Calculated properties

alpha-Al2O3 in R-3c, La on Al's site next to Si on Al's site, in its lowest form at each charge; HSE06 (remark: not checked against measurements); lowest principal value of the elastic dipole (positive if it expands the crystal) (charge +1, Fermi level at the valence band top): 19.3 eV; middle principal value of the elastic dipole (positive if it expands the crystal) (charge +1, Fermi level at the valence band top): 26.0 eV; highest principal value of the elastic dipole (positive if it expands the crystal) (charge +1, Fermi level at the valence band top): 26.0 eV
low quartz (silicon dioxide), Zr_Si–Al_Si complex, in its lowest form at each charge; DD-r2SCAN (remark: the pair may not be bound; not checked against measurements); lowest principal value of the elastic dipole (positive if it expands the crystal) (charge -1, Fermi level at the valence band top): 2.5 eV; middle principal value of the elastic dipole (positive if it expands the crystal) (charge -1, Fermi level at the valence band top): 5.9 eV; highest principal value of the elastic dipole (positive if it expands the crystal) (charge -1, Fermi level at the valence band top): 12.2 eV
4H-silicon carbide, pair made of a C monovacancy and a vanadium substitutional on Si, in its lowest form at each charge; DD-r2SCAN (remark: the spin is unsure; not checked against measurements); lowest principal value of the elastic dipole (positive if it expands the crystal) (charge 0): -9.1 eV; middle principal value of the elastic dipole (positive if it expands the crystal) (charge 0): -2.0 eV; highest principal value of the elastic dipole (positive if it expands the crystal) (charge 0): 9.1 eV
diamond cubic silicon, N_Si–Au_Si complex, in its lowest form at each charge; r2SCAN; lowest principal value of the elastic dipole (positive if it expands the crystal) (charge -1, Fermi level at the valence band top): -18.0 eV; middle principal value of the elastic dipole (positive if it expands the crystal) (charge -1, Fermi level at the valence band top): -9.5 eV; highest principal value of the elastic dipole (positive if it expands the crystal) (charge -1, Fermi level at the valence band top): -4.8 eV